F-decorated N dangling bond with two Si neighbours near the interface of Si3N4 on the polar surfaces of GaN, a-Si3N4/GaN(000-1) N-face, interface 2, 2.5 Å into the a-Si3N4 by HSE (remark: one site in one model; the site was built around H, so may be tight; a lower structure may be missing; the passivant doesn't stay bonded at the defect; the defect moves or rebonds away from this site; not checked against measurements) -> passivation reaction energy (negative if exothermic) exchanging atoms with F2 molecules (Fermi level at mid-gap of GaN) -4.85 eV, passivation reaction energy (negative if exothermic) from HF, releasing 1/2 H2 (Fermi level at mid-gap of GaN) -1.94 eV